Crystal	System	Theory	Remark	¹⁷O quadrupolar coupling constant C_Q [MHz]
non-crystalline InGaZnO4 formed by cooling at 270 kelvin per picosecond	O atom (bonded to 1 In, 1 Ga and 2 Zn; to 1 In, 1 Ga and 1 Zn without the defect; 3.51 Å from the defect) at an O vacancy (charge +2; the missing O was bonded to 1 In, 1 Ga and 1 Zn; nearest metals In at 1.9 Å, Zn at 2.0 Å, Ga at 2.5 Å, Ga at 3.1 Å and Ga at 3.3 Å)	HSE06 on r²SCAN geometries	such values missed their lab check; a learned potential made the glass	-3.56